Simulation summary

According to MGGAC, Rb2InBiBr6 [Fm-3m] has a strong-absorption edge at α = 10 × 10⁴ cm⁻¹ of 2.009 eV, a reflectance at 589 nm of 22.86 %, an optical constant n at 589 nm of 2.674, a k at 589 nm of 0.606, an optical constant n at 193 nm of 1.402 and a k at 193 nm of 0.546.

At the PBE0-1/3 level, La$_{7}$YO$_{12}$ [#6] (pressurized to 3 GPa) shows a strong-absorption edge at α = 10 × 10⁴ cm⁻¹ of 6.578 eV, a reflectance at 589 nm of 11.26 %, an optical constant n at 589 nm of 2.010, a k at 589 nm of 0.000, an optical constant n at 193 nm of 2.490 and a k at 193 nm of 0.108.

According to GW (G₀W₀@HSE06), GeCl$_{3}$ [#148] has a strong-absorption edge at α = 10 × 10⁴ cm⁻¹ of 7.059 eV and a k at 589 nm of 0.000.

At the PBEsol level, Rb$_{2}$KNb$_{3}$O$_{9}$ [#156] (pressurized to 6 GPa) shows a strong-absorption edge at α = 10 × 10⁴ cm⁻¹ of 2.922 eV, a reflectance at 589 nm of 21.33 %, an optical constant n at 589 nm of 2.716, a k at 589 nm of 0.000, an optical constant n at 193 nm of 1.430 and a k at 193 nm of 0.247.

At the r²SCAN level, Cu$_{2}$CdSiSe$_{4}$ [#121] (in the Cu$_{2}$CdGeSe$_{4}$ lattice) shows a strong-absorption edge at α = 10 × 10⁴ cm⁻¹ of 1.983 eV, a reflectance at 589 nm of 29.22 %, an optical constant n at 589 nm of 3.229, a k at 589 nm of 0.601, an optical constant n at 193 nm of 2.170 and a k at 193 nm of 1.803.

According to r²SCAN, SrGa2P2 [P63/mmc] has a strong-absorption edge at α = 10 × 10⁴ cm⁻¹ of 2.273 eV, a reflectance at 589 nm of 36.02 %, an optical constant n at 589 nm of 3.983, a k at 589 nm of 0.268, an optical constant n at 193 nm of 1.344 and a k at 193 nm of 2.513.

At the r²SCAN level, Cs$_{2}$Cu$_{2}$ZrTe$_{4}$ [#21] shows a strong-absorption edge at α = 10 × 10⁴ cm⁻¹ of 1.959 eV, a reflectance at 589 nm of 34.53 %, an optical constant n at 589 nm of 3.603, a k at 589 nm of 0.907, an optical constant n at 193 nm of 2.004 and a k at 193 nm of 1.450.

According to GW (G₀W₀@PBEsol), LiSbS$_{2}$ [#62] (pressurized to 3 GPa) has a strong-absorption edge at α = 10 × 10⁴ cm⁻¹ of 2.842 eV, a reflectance at 589 nm of 26.39 %, an optical constant n at 589 nm of 3.113, a k at 589 nm of 0.000, an optical constant n at 193 nm of 1.558 and a k at 193 nm of 1.946.